crystal & symmetry & system & functional & remark & result \\
\hline
monoclinic NiAl2 (100) surface & C2/m, monoclinic & 12.8 Å thick film & DFT-r2SCAN & - & work function 4.49 eV \\
tetragonal AgAlGeS4 & I-4, tetragonal & v_Ge^{0}, calculated in a cell of 35 atoms & HISS+SOC & - & theoretical largest gap near E_F 3.602 eV; theoretical occupied-unoccupied gap 3.602 eV \\
rhombohedral Cu2MoCl6 & R-3, rhombohedral & - & HSE06+D3(BJ) & - & net spin moment 0.22 μB/atom \\
NbZnGa & P4/nmm & - & DFT-PBEsol & - & incompressibility 150 GPa \\
cubic TaRhCoZn & F-43m, cubic & - & WC & - & net spin moment 0.16 μB/atom \\
Mg4Ag2InGaS8 & Amm2 & - & PET-OMat-S (machine-learned potential) & - & polycrystalline shear wave velocity 2.343 km s⁻¹; Debye temperature (elastic) 274.4 K \\
monoclinic ZnYInGeN4 & C2, monoclinic & - & PET-MAD-S 1.6 (machine-learned potential) & - & volume 14.0 Å3/atom \\
HfTaS2Se2 & - & two-dimensional structure & optB86b-vdW & - & average DOS within approximately ±0.4 eV of the Fermi level 0.380 states/eV per atom \\
tetragonal Rb2MgCdF6 & P4/mmm, tetragonal & Bi_Cd, 1 in every 4 substituted & DFT-r2SCAN & - & substitution energy E_sub 3.64 eV \\
orthorhombic Nb8Fe (001) surface & Fmmm, orthorhombic & 20.5 Å thick film & N12 & - & average DOS within approximately ±0.2 eV of the Fermi level 1.068 states/eV per atom \\
hexagonal La2Ni2GeSi & P-6m2, hexagonal & - & DFT-r2SCAN & - & average DOS within approximately ±0.2 eV of the Fermi level 0.916 states/eV per atom \\
Al2PAs & P-6m2 & Ge substituting for As, 1 in 9 & vdW-DF-C09 & - & average DOS within approximately ±0.4 eV of the Fermi level 0.213 states/eV per atom \\
triclinic SnZnO2 (001) surface & P-1, triclinic & 13.3 Å thick film & DFT-r2SCAN & doubtful: it includes the strain energy of another functional's geometry & surface energy per unit area 0.32 J/m2 \\
orthorhombic La5Ir2Sb & Fmmm, orthorhombic & Pb_Sb, 1 in every 4 substituted & rev-vdW-DF2 & - & average DOS within approximately ±0.4 eV of the Fermi level 0.883 states/eV per atom \\
tetragonal CsCaP & P4/nmm, tetragonal & Sc_Ca, 1 in every 8 substituted & r2SCAN+rVV10 & - & substitution energy E_sub 0.66 eV \\
ZrVS4 & Pc & (010) surface, 18.1 Å film & DFT-PBEsol & - & surface energy per unit area 0.94 J/m2 \\
orthorhombic LiMnO2 (lithium manganese(III) oxide) & Fddd, orthorhombic & Li_Mn^{0}, calculated in a cell of 32 atoms & DFT-r2SCAN & - & average outward movement of the atoms coordinating the defect site 0.099 angstrom; greatest distance moved by any host atom 0.393 angstrom \\
tetragonal V5Al3 (100) surface & I4/mmm, tetragonal & 7.3 Å thick film & HISS & doubtful: it includes the strain energy of another functional's geometry & surface energy per unit area 2.29 J/m2 \\
tetragonal Ni4InSn6 (001) surface & I-42m, tetragonal & 9.4 Å thick film & optB86b-vdW & - & work function 4.49 eV \\
Mg3Y3Ir2Au & - & slab model of the (10-10) surface, slab thickness of about 13 Å, surface indexed in the ordered cell & HSE12s & - & theoretical band gap E_g 0.00 eV \\
orthorhombic Nb2TiVS2O6 & Amm2, orthorhombic & - & DFT-PBEsol & - & volume 12.5 Å3/atom \\
monoclinic Lu4Te2SeS & P2/m, monoclinic & - & DFT-r2SCAN & - & average DOS within approximately ±0.4 eV of the Fermi level 0.351 states/eV per atom; G_Hill 34.88 GPa; E_Hill 91.43 GPa; Poisson's ratio (Voigt–Reuss–Hill average) 0.311; longitudinal wave velocity of the polycrystalline aggregate 3.707 km s⁻¹; polycrystalline shear wave velocity 1.943 km s⁻¹ \\
tetragonal Ir3Ga2Al & P4/mmm, tetragonal & In_Ga, 1 in every 8 substituted & DFT-r2SCAN & doubtful: the average over energy may be far from the value at the Fermi level itself, and can even change the other way & average DOS within approximately ±0.4 eV of the Fermi level 0.249 states/eV per atom \\
tetragonal Ti5CuAl4 (101) surface & P4/mmm, tetragonal & 5.5 Å thick film & DFT-HSE06 & - & theoretical band gap E_g 0.00 eV \\